Computed values

Calculations on wurtzite AlN with 8.33% B on the cation sublattice ((0001) monodomain film, in-plane biaxial strain -1%, a single quasi-random Al$_{44}$B$_{4}$N$_{48}$ configuration) with r²SCAN (remark: not checked against measurements) yield an e33 of 1.10 C/m², an e31 of -0.58 C/m², an e15 of -0.31 C/m² and an e31,f of -0.87 C/m².
Calculations on an O atom (bonded to 1 In, 1 Ga and 1 Zn; 3.71 Å from the defect) at an O vacancy holding one H (charge -1; as H on metal; the missing O was bonded to 2 In, 1 Ga and 1 Zn; nearest metals Zn at 2.1 Å, Ga at 2.2 Å, In at 2.6 Å, Ga at 3.2 Å and In at 3.2 Å) in low-density a-InGaZnO$_{4}$ (ρ = 4.75 g/cm³) with HSE06 on r2SCAN geometries (remark: such values missed their lab check; a learned potential made the glass; it may ionize in a larger cell; metals trap two of the electrons, and in HSE06 such forms are almost never as stable as charge +1; includes a lasting rearrangement of the glass) yield a ¹⁷O C_Q of 5.03 MHz.
With scalar-relativistic r2SCAN, we obtain for a neutral O atom interacting with a neutral Pb atom in vacuum (zero of energy at infinitely separated atoms, lowest electronic state obtained) (remark: not checked against measurements; lacks spin-orbit coupling, which matters here) an interaction energy at a separation of 1.5 Å of 0.781 eV, an interaction energy at a separation of 1.6 Å of -2.285 eV and an interaction energy at a separation of 1.8 Å of -4.783 eV.
With ωB97X-D3(BJ), we obtain for the transition state of the gas-phase reaction Hf(CH3O)3Cp + SiH3OH → Hf(OSiH3)(CH3O)3 + CpH (singlet path; second reactant: a molecular model of a lone silanol, in its smallest model; surface modeled: silica) an interatomic distance R(Hf-C) of the cleaving bond of 2.61 angstrom, a Mayer bond order for the Hf-C bond being cleaved of 0.55, an interatomic distance R(H-O) of the cleaving bond of 1.28 angstrom, a Mayer bond order for the H-O bond being cleaved of 0.34, a Hf···O separation in the nascent bond of 2.12 angstrom and a forming-bond Hf-O Mayer BO of 0.57.
With PBE0-D3(BJ) on r2SCAN+rVV10 geometries, we obtain for the reaction Si-CH3 + NH3 → Si-NH2 + CH4 of one molecule with one Si-CH3 bond in organosilicate glass (SiCOH) with CH3/Si = 1 (Si$_{22}$C$_{22}$O$_{33}$H$_{66}$ model) (one bond selected for low E$_{product}$, r = 1.84 Å, θ(Si–C–X) = 110°/112°/112°, nearest neighbors of attacked Si: 3 O and 1 C, of leaving C: 3 H and 1 Si) (remark: barely checked against measurements; the glass is a bond-switching model; probably about 0.2 eV too low, to judge by coupled cluster on molecules) a transition-state energy relative to the gas-phase molecule and pristine glass of 2.48 eV and a transition-state energy above the molecule's lowest state beside the bond of 2.76 eV.
Calculations on the gas-phase dissociative ionization e⁻ + Si(nPr)F2 → Si(nPr)F⁺ + F + 2 e⁻ with ωB97M-V//ωB97X-D3(BJ) (remark: not checked against measurements) yield a thermochemical reaction threshold ΔE(0 K) of 13.33 eV.
Calculations on the (2 1 -1) face of MoSi$_{2}$ (C11b structure, unreconstructed, vicinal to (110), second lowest-energy edge termination in PBEsol at midway chemical potentials, whose least coordinated atom is Si with 5 neighbours, with 1 more Si atom per period than the crystal and its terraces would have) with r2SCAN+rVV10 on rescaled PBEsol geometries (remark: not checked against measurements) yield a workfunction of 5.14 eV.
Calculations on magnesium at a Σ3 (112)[1-10] symmetrical tilt grain boundary in face-centered cubic copper (Cu-site substitution, solute areal density 1.6 nm⁻²) with PBEsol + Landauer transport (remark: the same calculation in r2SCAN missed its lab check on pure metals' clean boundaries; may not be converged) yield a solute-induced increase in specific grain boundary resistance of 0.029 fΩ m², a resistance-area product of 0.133 fΩ m², an average electron reflection coefficient of 13.1 % and a Landauer conductance divided by cross-sectional area of 0.9796 ×10¹⁵ S/m².
With PBEsol (partly with r2SCAN force constants) + T-matrix and Boltzmann transport, we obtain for interstitial Li in α-Ga2O3 (space group R-3c) (charge +1, no free-carrier scattering, 1e20 defects/cm³, 300 K, relaxation-time approximation) (remark: the same calculation in r2SCAN missed its lab check on dopants that give free carriers; the defect's scattering is probably a little low) a phonon frequency at 50% cumulative lattice thermal conductivity of 2.4 THz and a mean free path below which phonons carry 50% of the heat of 65 nm.
With r2SCAN+rVV10 on rescaled r2SCAN geometries, we obtain for the bound vacancy–nitrogen pair in Mo (space group No. 229) (remark: not checked against measurements) a log₁₀ c$_{v}$ for 50% N trapping at 100 °C (c$_{v}$ in vacancies per host atom) of -27.9, a log₁₀ c$_{v}$ for 50% N trapping at 400 °C (c$_{v}$ in vacancies per host atom) of -15.6 and a log₁₀ c$_{v}$ for 50% N trapping at 800 °C (c$_{v}$ in vacancies per host atom) of -9.8.
Calculations on an O atom (neighbours Zn at 1.92 Å (which has 4 O), Zn at 2.02 Å (4 O), In at 2.13 Å (6 O), Zn at 2.45 Å (5 O); 2.28 Å from the defect) at an O vacancy (charge 0; the missing O was bonded to 1 In and 3 Zn; nearest metals In at 1.5 Å, Zn at 1.7 Å, Zn at 2.4 Å, Zn at 2.4 Å and In at 3.4 Å) in amorphous In-Zn oxide (In:Zn = 1:1) with r²SCAN (remark: such values missed their lab check; a learned potential made the glass; the sign means little, as η is near 1) yield a ¹⁷O C_Q of 2.69 MHz and an asymmetry parameter η of the electric field gradient tensor of 0.99.
With ωB97M-V/C-PCM//B3LYP-D4, we obtain for the aqueous cleavage of the Si-O bond of Si(OSiH3)2(CH3)-OSiH3 (a cluster model of a low-k organosilicate) by HF (3 further explicit waters, etchant at 1 mol/L, associative path) (remark: this method missed its lab check; in ωB97M-V/SMD it lies below a neighboring minimum, so is no barrier from that side) a ΔG$_{TS2}$ (Si-O breaking + H transfer, T = 25 °C, relative to the free reactants) of 70.0 kJ/mol.
With scalar-relativistic r2SCAN, we obtain for a neutral Li atom interacting with a neutral Se atom in vacuum (lowest state found, E$_{int}$/V$_{nn}$, with V$_{nn}$ the nuclear repulsion energy) (remark: not checked against measurements) a Coulomb screening function at an internuclear distance of 0.8 Å of 0.0287, a Coulomb screening function at an internuclear distance of 0.9 Å of 0.0210, a Coulomb screening function at an internuclear distance of 1 Å of 0.0158, a Coulomb screening function at an internuclear distance of 1.1 Å of 0.0117, a Coulomb screening function at an internuclear distance of 1.2 Å of 0.00837 and a Coulomb screening function at an internuclear distance of 1.3 Å of 0.00560.
With r2SCAN+rVV10 with HSE06 band edges, we obtain for Cl in an interstitial position in wurtzite CdSe (space group No. 186) (remark: a lower state may be missing; a further charge may be stable) a minimum stable charge state of -1 e.
With ωB97M-V//ωB97X-D3(BJ), we obtain for gaseous MnOF2 (name: difluorooxomanganese) an energy change of the anion on relaxation from the neutral geometry of -0.86 eV.
With transition-state theory on r2SCAN+rVV10, we obtain for dicarbonyl(methylcyclopentadienyl)(nitrosyl)molybdenum adsorbed on a full inhibitor layer of (dimethylamino)trimethylsilane (bound by SiMe3(NMe2) → SiC5H14N* + ½ H2; 2.0 per nm²) on bare W(110) (1.48 nm² cell, gas at 10 Pa) (remark: not checked against measurements; with estimated vibrations) a common logarithm of the fraction of sites occupied by the intact molecule at equilibrium at 250 °C, disregarding reactions of -9.2.